Simulation summary

HSE06 on r²SCAN geometries predicts that a Ga atom (bonded to 4 O; 3.42 Å from the defect) at an O vacancy (charge 0; the missing O was bonded to 3 Ga; nearest metals Ga at 1.4 Å, Ga at 1.6 Å, Ga at 2.1 Å, Ga at 2.8 Å and Ga at 3.4 Å) in amorphous oxide with a metal composition of In:Ga:Zn = 1:4:1 (remark: such values missed their lab check; a learned potential made the glass) has a ⁷¹Ga C_Q of -14.4 MHz.
HSE06-D3(BJ)//r²SCAN+rVV10 gives the reaction O-H* + Ti(NMe2)4 → O-Ti(NMe2)3* + HNMe2 (Ti(NMe2)4 = tetrakis(dimethylamido)titanium) at a full inhibitor layer of bis(dimethylamino)dimethylsilane (bound by SiMe2(NMe2)2 + H* → SiC4H12N* + C2H7N; 2.1 per nm²) on amorphous SiO2 with 4.1 OH/nm² (1.45 nm² supercell) (remark: not checked against measurements; one patch of a glass that a learned potential made; the slab has a lower form) a reaction energy to the adsorbed products, relative to the separated reactants of -0.44 eV and a reaction energy including product desorption, relative to the separated reactants of -0.60 eV.
transition-state theory on CCSD(T)//PBE0-D3(BJ) gives the gas-phase reaction LuEt3 → LuHEt2 + C2H4 (remark: not checked against measurements; the saddle lies below the separated products) a log10[k∞(200 °C)/s⁻¹] of 4.0, a log10[k∞(300 °C)/s⁻¹] of 5.6 and a log10[k∞(400 °C)/s⁻¹] of 6.7.
rev-vdW-DF2 gives CHCHC* → CHC* + CH* on Si-terminated NiSi2(111) (remark: a much lower path may exist) a breaking C–C bond length in the transition state of 2.31 angstrom, an imaginary frequency of the transition state (magnitude, rigid slab) of 342 cm^-1, a net Bader charge on the adsorbate in the activated complex of -3.20 e and a ZPE correction to the forward barrier of -0.12 eV.